Within r2SCAN+rVV10//rev-vdW-DF2, the reaction Mo(CH2CHCH2)Cp(CO)2* → Mo(CH2CHCH2)(CO)2* + (Cp)* on Mo(321) precovered with 10.8 H per nm² (slab cell with a surface area of 1.67 nm²) (remark: the same calculation in rev-vdW-DF2 missed its lab check on clean surfaces' barriers; the barrier may be too high, as the path starts above the reactants' lowest state) is found to have an energy of the transition state relative to the gas-phase reactant of -3.08 eV.